DFT results

Al$_2$MoTe$_4$ (space group R$\bar{3}$m)
functional: r2SCAN+rVV10
remark: the magnetic order is undecided
net moment: 0.00 μB per atom

V$_3$Fe$_5$Zn$_2$ (space group P4mm)
functional: r2SCAN
net moment: 0.64 μB per atom

Co$_2$Mn$_5$S$_8$ (space group Cm)
functional: r2SCAN
remark: the magnetic order is undecided
net moment: 0.47 μB per atom

SiAsS (space group P$\bar{1}$)
functional: r2SCAN+rVV10
net moment: 0.00 μB per atom